Simulation summary

| crystal | symmetry | functional | result |
|---|---|---|---|
| triclinic C14H34CuN4O18S2 | No. 2 | DFT-HSE06 | calculated least direct gap 3.80 eV |
| β-NaFeO2-type LiGaSe2 | - | DFT-r2SCAN | quadrupole coupling size (Ga) 2.41 MHz; highest NQR line (Ga) 1.21 MHz |
| tetragonal MnFeSi2 | No. 123 | DFT-r2SCAN | log moment slope with log volume 8.47; hydrostatic bulk modulus 234 GPa |
| hexagonal AuRhO2 | No. 194 | r2SCAN shifted to the HSE06 gap | refractive index at long wavelengths 3.11; electronic permittivity 9.70; refractive index at 589 nm 3.61; birefringence at long wavelengths 0.237; birefringence at 589 nm 0.343; onset of direct absorption at 1 per μm 2.55 eV |